Calculated properties

Calculations on Au at the Pd position (next to 8 Pd, 1 Ru and 5 Ti) in tetragonal Ti$_3$RuPd$_4$ [No. 123] (on 1 of 16 sublattice sites) with HSE06 yield a density of states within about 0.4 eV of the Fermi energy of 0.326 states/eV per atom. Calculations on monoclinic LaAg$_8$Zn$_4$ [No. 12] with GGA-PBEsol yield a density of states within about 0.4 eV of the Fermi energy of 0.417 states/eV per atom. With MN15-L, we obtain for a neutral Ta antisite on the Hf site (site 2 of 2) in trigonal Hf$_3$TaSe$_8$ [No. 164] (36-site supercell) a density of states within about 0.4 eV of the Fermi energy of 0.313 states/eV per atom. With r²SCAN, we obtain for a neutral vacancy on the Ca sublattice in tetragonal Sr$_2$CaCu$_2$ [No. 127] (30-site supercell) a density of states within about 0.4 eV of the Fermi energy of 0.627 states/eV per atom. Calculations on monoclinic Nb$_2$V$_5$Mo$_5$ [No. 12] with HSE06 yield a density of states within about 0.4 eV of the Fermi energy of 0.714 states/eV per atom. With LDA, we obtain for a neutral vacancy on the In sublattice (next to 9 In and 3 Mg) in rhombohedral Mg$_2$In$_3$ [No. 166] (35-site supercell) a density of states within about 0.4 eV of the Fermi energy of 0.368 states/eV per atom. Calculations on Sb at the Ge position (site 1 of 2) in tetragonal Y$_8$Ge$_5$Te [No. 82] (on 1 of 10 sublattice sites) with HSE06 yield a density of states within about 0.4 eV of the Fermi energy of 0.653 states/eV per atom. With TM, we obtain for rhombohedral TaMo$_7$ [No. 166] a density of states within about 0.4 eV of the Fermi energy of 0.530 states/eV per atom.